First-principles data

Task: estimate the DFT-PBEsol result for an isolated Sn adatom at the A step of stepped Pt(111) (square microfacet) (remark: the same calculation in r2SCAN+rVV10 missed its lab check on metal adatoms).
Answer: adatom adsorption energy at the lower step edge, referenced to the isolated atom (negative if bound) -6.110 eV

Q: What does r2SCAN+rVV10 give for one Ru adatom at the triangular-microfaceted B step of the Mg(0001) surface (remark: this method missed its lab check on metal adatoms; the adatom is metastable, as it's lower once it enters or rearranges the surface; functionals disagree on its spin)?
A: The adatom adsorption energy at the lower step edge, referenced to the isolated atom (negative if bound) is -4.417 eV.

Q: What does r2SCAN+rVV10 give for an isolated Ag adatom at the A step of stepped Zr(0001) (square microfacet) (remark: this method missed its lab check on metal adatoms; the slab's magnetism may be an artefact)?
A: The adatom adsorption energy at the lower step edge, referenced to the isolated atom (negative if bound) is -3.673 eV.

Task: estimate the r2SCAN+rVV10 result for an isolated Au adatom at the A step of stepped Os(0001) (square microfacet) (remark: this method missed its lab check on metal adatoms).
Answer: adatom adsorption energy at the lower step edge, referenced to the isolated atom (negative if bound) -4.609 eV